First-principles data

| Formula | Space group | Case | Method | Remark | Result |
|---|---|---|---|---|---|
| orthorhombic ordered GaP0.25As0.75 | Amm2, #38 | neutral As monovacancy (V_As) (site 1 of 2), -1.5% biaxial (001) strain, 48-atom supercell, elemental reference states | PBEsol+D3(BJ) | doubtful: it includes the strain energy of another functional's geometry | E_f 2.94 eV |
| Mo3TlTe3 | P63/m | neutral C interstitial, 28-atom cell | LAK | doubtful | net spin magnetization integrated over the cell 2.096 μ_B |
| NiCu2 | Fm-3m | (111) surface, 9.5 Å film | WC | - | WF 5.10 eV |
| YScInN3 | Imm2 | (010) surface, 9.4 Å film | optB88-vdW | doubtful: it includes the strain energy of another functional's geometry | surface energy per unit area 1.14 J m⁻² |
| InCu3O2 | R-3m | (0001) surface, 9.7 Å film | r2SCAN | - | surface energy per unit area 0.18 J m⁻² |
| tetragonal ordered Sc0.6In0.4N (110) surface | I4/mmm, #139 | 9.1 Å slab | PBEsol | - | valence band maximum below the vacuum level 4.20 eV |
| PdNi3 | - | (110)-oriented slab, ~8 Å thick ({111} of the parent cubic lattice), outermost Pd replaced by Au | PBEsol | - | DOS within ~0.2 eV of EF 1.641 states/eV per atom; near-EF spin polarization -77.81 %; largest on-site spin moment 0.774 μ_B |
| monoclinic TaW3Ag (010) surface | Cm, #8 | 9.1 Å slab | r2SCAN | - | DOS within ~0.2 eV of EF 0.743 states/eV per atom |
| Na2ZnGeO4 | C2/m | - | PBE0@PBE | - | theoretical band-gap energy 4.23 eV |
| trigonal ordered Sn0.125Ge0.75Si0.125 | P3m1, #156 | Al incorporated on the Si sublattice (Al_Si), site fraction 1/4 | r2SCAN | - | cell parameter a 4.060 angstrom; unit cell dimension c 13.44 angstrom; ⟨dNN⟩ (dopant site, 4-fold coordination) 2.465 angstrom; change in cell volume per atom 0.472 % |
| BaZn2P2 | I4/mmm | (100) surface, 5.9 Å film | r2SCAN+SOC | - | EA 3.54 eV |
| 1T-TiTe2 | P-3m1 | neutral Te vacancy, 27-atom cell | r2SCAN+D3(BJ) | - | average outward relaxation of the first-neighbor shell around the defect 0.313 angstrom; max. displacement of host atoms 0.321 angstrom |